Calculated properties

cyclo[CH2CH2CH2CH2CH2CH2] adsorbed on WSi2(112), tetragonal polymorph, Si-terminated; detailed balance with unit sticking on r2SCAN+rVV10//rev-vdW-DF2 (remark: the same calculation in rev-vdW-DF2 missed its lab check on binding energies); log10 of the desorption rate constant in s⁻¹ at 200 °C: 10.8; log10 of the desorption rate constant in s⁻¹ at 300 °C: 11.5; log10 of the desorption rate constant in s⁻¹ at 400 °C: 11.9
Ni adlayer on the mixed Al/Ni-terminated NiAl(110) surface, in-plane cell area 0.94 nm²; RPBE//rev-vdW-DF2 (remark: not checked against measurements; may include the slab's own magnetism; the program warned about an electronic state); average formation energy per adsorbate at a coverage of 22.4 nm⁻², relative to bulk Ni: 0.28 eV
FeSi-type RuSi in P213, interstitial Fe, with the pure elements as reservoirs; r2SCAN with HSE06 band edges (remark: an unsure finite-size correction; a lower state may be missing; not checked against measurements); E_form (E_F at midgap): 4.14 eV; most stable charge state with the Fermi level at midgap: 0.00 e
O vacancy near the interface of a SiO2 layer on top of Si3N4, d = 0.2 Å from interface 2 into a-SiO2, local coordination 2 × Si; HSE06 (remark: one site in one model; shallow levels aren't counted; the defect moves or rebonds away from this site); q(E_F = E_VBM), a-Si3N4: 2 e; stable charge state at the CBM of amorphous Si3N4: 0.00 e
surface decomposition of CH3Cl* to CH3* + Cl* on the Si termination of NiSi2(111); harmonic transition-state theory on RPBE//rev-vdW-DF2 (remark: the reactant is unbound in this method, so this means little); log10 of the forward rate coefficient in s⁻¹ at 200 °C: 0.8; log10 of the forward rate coefficient in s⁻¹ at 300 °C: 2.7; log10 of the forward rate coefficient in s⁻¹ at 400 °C: 4.0
Si–Si bond cleavage by water in the Si cluster model SiH2F-SiH3 in the aqueous phase, pure water, 3 explicit water molecules added, via the associative pathway; ωB97M-V/C-PCM//B3LYP-D4 (remark: this method missed its lab check; the change with temperature is unreliable; the vibrations don't confirm a saddle); log10 of the pseudo-first-order Eyring rate constant per bond in s⁻¹ at 80 °C in pure water: -3.6; log10 of the pseudo-first-order Eyring rate constant per bond in s⁻¹ at 160 °C in pure water: -2.0
GaAs(110), with one OH on each top Ga and one H on each top As, etch step *Ga + *OH + HI(g) → *Ga-I + H2O(g) (HI turning OH into H2O), surface area of 1.35 nm² per cell; r2SCAN+rVV10 (remark: not checked against measurements; a higher saddle may lie on the way; the saddle covers only a later part of the step; the saddle covers only part of the step; the surface is metastable, as it has a lower form); reverse barrier height referenced to the adsorbed products: 0.56 eV
the Σ17 (223) twin boundary in B20 CoSi; r2SCAN (remark: not checked against measurements); ideal work of cleavage of the bulk crystal on the GB planes: 4.90 J m⁻²
HfCl4 adsorbed on an α-cristobalite SiO2(101) slab carrying 4.9 Si-CH3 per nm², molecularly adsorbed at 0.61 per nm²; rev-vdW-DF2//r2SCAN+rVV10 (remark: not checked against measurements); adsorption energy, negative when adsorption is favourable: -0.28 eV
gas-phase reaction ZrCp(NEt2)3 → ZrCp(NEt2)2 + NEt2; a collision-limit estimate on ωB97M(2)//PBE0-D3(BJ) (remark: not checked against measurements); log10 of an upper bound on the high-pressure rate constant in s⁻¹ at 200 °C: -16.8; log10 of an upper bound on the high-pressure rate constant in s⁻¹ at 300 °C: -10.2; log10 of an upper bound on the high-pressure rate constant in s⁻¹ at 400 °C: -5.6
sp²-bonded a-BN, one Ar atom; rev-vdW-DF2 on r2SCAN+rVV10 geometries (remark: not checked against measurements; the glass is a bond-switching model; in some cells counted from a lower form of the glass, or one of the path's saddles is unconfirmed, so the barrier may be too low); median permeation activation energy E_P (5 cells, maximum along the most favorable pathway through the glass, measured from the free gas): 3.35 eV; energy barrier for diffusion along the easiest path through the glass (highest point minus lowest-energy site, median of 5 supercells): 3.59 eV
ScAl7N8 in #8, molybdenum interstitial, ordered alloy; G0W0@r2SCAN + r2SCAN relaxation energies (remark: a lower state may be missing; less sure for a partly filled d or f shell; the host's gap may be too narrow; not converged with the cell's size; not checked against measurements); (+1/0) level relative to the valence band maximum: 4.24 eV